First-principles data

- BaSrPd2Zn2 in #164, Zn-site Au, on 1 of 8 sublattice sites: HSE06 (remark: doubtful) average DOS within approximately ±0.4 eV of the Fermi level 0.322 states/eV per atom
- Fe3B in #62: HSE12s calculated band gap 0.00 eV